With PBE0-D3(BJ), we obtain for the gas-phase reaction Ta(OMe)5 + H2 → TaH(OMe)4 + MeOH a transition-state imaginary wavenumber (magnitude) of 1078 cm-1, a transition-state H-H bond length (bond being broken) of 1.027 Å, a TS Ta-O bond distance (cleaving bond) of 2.173 Å, an interatomic distance between oxygen and hydrogen in the transition state, for the bond that forms of 1.232 Å and an interatomic distance between tantalum and hydrogen in the transition state, for the bond that forms of 2.037 Å.

With r2SCAN, we obtain for an O atom (bonded to 1 In and 3 Zn at 1.96 to 2.18 Å) in a-In-Zn-O (cation ratio In:Zn = 1:2) (defect-free, quenched sample 1) (remark: such values missed their lab check; a learned potential made the glass) an oxygen-17 quadrupolar coupling C_Q of 1.73 MHz and an asymmetry η$_Q$ of the quadrupole coupling tensor of 0.56.

Calculations on the gas-phase reaction Sn(NH2)3(NMe2) → Sn(NH2)3 + NMe2 with CCSD(T)//PBE0-D3(BJ) (remark: not checked against measurements) yield an enthalpy of bond dissociation at 298 K of 256.5 kJ/mol.

With LDA, we obtain for (Ga, Nb) co-doped monoclinic ZrO$_2$ (P21/c) with 6.25% Ga and 6.25% Nb on the cation sites (stress-free, one quasi-random Zr28Ga2Nb2O64 cell) (remark: not checked against measurements) an energy relative to the polar o-phase (Pca2_1) of -35.7 meV per formula unit.

With r²SCAN-D4//ωB97X-D3(BJ), we obtain for gaseous CoF(NH2) (name: amidofluorocobalt) (remark: not checked against measurements; an electronic state is unsure; a ground state's spin is unsure) an adiabatic ionization energy of 9.06 eV.

Calculations on C on O's site next to interstitial H in monoclinic HfO2 (P21/c) (charge 0, spin 1/2, on the O site with 3 Hf at a mean 2.08 Å, about C1 symmetry, nucleus: O with 4 Hf at 2.16 to 2.28 Å, 2.88 Å from the atom with the most spin) with r²SCAN on HSE06 geometries (remark: this charge is never the stable one; the sign means little, as η is near 1) yield a C$_Q$(¹⁷O) of -0.78 MHz.

With scalar-relativistic r²SCAN, we obtain for an isolated system of one neutral gallium atom and one neutral lead atom (lowest electronic state found, the interaction energy over the bare nuclei's repulsion) (remark: not checked against measurements) a screening function Φ(R = 0.35 Å) of 0.0843, a screening function Φ(R = 0.4 Å) of 0.0664, a screening function Φ(R = 0.45 Å) of 0.0529, a screening function Φ(R = 0.5 Å) of 0.0420, a screening function Φ(R = 0.6 Å) of 0.0266 and a screening function Φ(R = 0.7 Å) of 0.0176.

Calculations on a Ga atom (bonded to 6 O at 1.89 to 2.28 Å) in a-In-Ga-O (cation ratio In:Ga = 1:2) (defect-free, quenched sample 2) with r2SCAN (remark: such values missed their lab check; a learned potential made the glass; the sign means little, as η is near 1) yield a ⁷¹Ga quadrupole coupling constant (C_Q) of 13.2 MHz and an asymmetry η$_Q$ of the quadrupole coupling tensor of 0.97.

With r²SCAN+rVV10//rev-vdW-DF2, we obtain for the reaction RuCl$_2$* + H* → RuCl* + HCl* on Ru/Si-terminated CsCl-type RuSi(110) (remark: the same calculation in rev-vdW-DF2 missed its lab check) a transition-state energy relative to the separately adsorbed reactants of 1.57 eV.

With PBEsol ΔSCF on r²SCAN geometries, we obtain for a platinum dopant on a gallium site in InGaZnO$_4$ (P2/m, No. 10) (Ga and Zn ordered in rows, charge -1, atom: O with 2 Zn at 1.89 Å and 1 Ga at 1.90 Å, 2.7 Å from the defect) (remark: such values missed their lab check) an O 1s XPS chemical shift vs. the equivalent site in the defect-free crystal of -1.35 eV and a ΔE$_B$(O 1s) relative to the perfect-crystal O site average of -1.26 eV.

Calculations on the aqueous cleavage of the Al-O bond of Al(OH)F(H2O)-OAl(OH)2(H2O) (a cluster model of Al2O3) by HF with H3O⁺ (3 further explicit waters, etchant at 1 mol/L, its parts already together, a path on which the metal first binds the new group) with ωB97M-V/C-PCM//B3LYP-D4 (remark: this method missed its lab check; the metal has fewer neighbors than in many solids, so may react far more easily than its film; the metal may hold too few waters; ωB97M-V's barriers on metals are below measured ones; forms with a further bridge, which can be much lower, were left out) yield a ΔG‡ at 25 °C (maximum rise in G from the reactants or any prior minimum) of 60.8 kJ/mol and a common logarithm of the transition-state theory (TST) rate per bond per second with 1 molar pre-associated etchant at 25 °C of 2.1.

With r2SCAN, we obtain for Au (Fm-3m, No. 225) (in tension along [110], other stresses relaxed) a volume change at 1% tensile strain of 0.1 %, a volume change at 2.5% tensile strain of 0.3 %, a volume change at 3.1% tensile strain of 0.3 %, a volume change at 3.8% tensile strain of 0.4 %, a volume change at 4.3% tensile strain of 0.4 % and a volume change at 5% tensile strain of 0.4 %.